Simulation summary

- low-density amorphous InGaZnO4 (5.53 g/cm³), In atom (neighbours O at 2.04, 2.07, 2.13 and 2.14 Å; nearest metal Ga at 3.05 Å; 2.18 Å from the defect) at an O vacancy (charge +2; the missing O was bonded to 1 In, 1 Ga and 1 Zn; nearest metals Ga at 1.8 Å, Zn at 1.8 Å, In at 2.2 Å, Zn at 2.8 Å and Zn at 3.3 Å): DFT (r2SCAN) (remark: not checked against measurements; a learned potential made the glass; without the cell's charged background, about 0.2 eV higher per unit of positive charge; with the core hole its sign may differ) initial-state chemical shift of the In 1s binding energy from its mean in the defect-free film 0.77 eV, In 1s BE shift (initial state only, same atom, defective minus pristine) 0.86 eV